Calculated properties

Within MACE-MPA-0 (machine-learned potential), tetragonal Fe5Ni2PdPt2 in P4/mmm (-2.4% (100) biaxial strain) is found to have an elastic strain energy of 17.68 meV/atom and a mean biaxial stress (tension positive) of -8.935 GPa. An isolated sheet of BiOI (bismuth oxide iodide) was studied in r²SCAN, where its VBM depth below vacuum equals 6.60 eV. thortveitite (Sc2Si2O7) in C2/m (at 5 GPa) was studied in GGA-PBEsol, where its calculated E_g^dir equals 4.716 eV. rhombohedral Co2CrGaO6 in R3 (-0.8% (0001) biaxial strain) was studied in HSE, where its highest spin magnetic moment among all atomic sites equals 2.815 Bohr magnetons and its median of the energy distribution of optical transitions equals 4.636 eV. Within r²SCAN, trigonal WCl6 (tungsten hexachloride) in P-31m is found to have a calculated E_g^dir of 1.775 eV. Within rev-vdW-DF2, hexagonal MoS4Ta in P-6m2 (ε_[0001] = -1%, uniaxial) is found to have an atomic volume of 18.4 Å3/atom. Within GGA-PBEsol, tetragonal Cu2MgSc3 in P4/mmm is found to have a formation enthalpy of -0.19 eV/atom. Within PET-OMat-S (machine-learned potential), rhombohedral CoGe4Ni2 in R-3m is found to have a K_0 of 130 GPa.